DFT results

a-Si₃N₄ slab terminated by NH₂ (4.3 nm⁻²) and NH (4.3 nm⁻²), reaction N-H* + Ru(EtCp)(dmpd) → N-Ru(dmpd)* + EtCpH (Ru(EtCp)(dmpd) = (2,4-dimethylpentadienyl)(ethylcyclopentadienyl)ruthenium), 1.16 nm² cell, gas at 10 Pa by transition-state theory on ωB97M-V//r2SCAN+rVV10 (remark: r2SCAN+rVV10 missed its lab check on sticking probabilities; crowded by its periodic images; its edge-sharing tetrahedra may be unusually reactive; one patch of a glass that a learned potential made; the slab has a lower form; with estimated vibrations) -> log10 of the net rate per site in s⁻¹ at 150 °C, ignoring competing reactions -19.7, log10 of the net rate per site in s⁻¹ at 250 °C, ignoring competing reactions -16.3, log10 of the net rate per site in s⁻¹ at 350 °C, ignoring competing reactions -14.0, log10 of the net rate per site in s⁻¹ at 450 °C, ignoring competing reactions -12.4
pristine Mo(110), reaction MoO2Cl2 → MoOCl2* + O* at a full inhibitor layer of 1-hexyne (bound by BuCCH → C6H9* + ½ H2; 5.9 per nm²), less one molecule per cell,, 1.54 nm² cell, gas at 10 Pa by transition-state theory on r2SCAN+rVV10 (remark: not checked against measurements; from a constrained structure, not a true saddle; other bonds change too; the top may be a constrained point on the way into the layer; with estimated vibrations) -> log10 of the net rate per site in s⁻¹ at 250 °C, ignoring competing reactions 1.5, log10 of the net rate per site in s⁻¹ at 400 °C, ignoring competing reactions 1.1, log10 of the net rate per site in s⁻¹ at 550 °C, ignoring competing reactions 0.9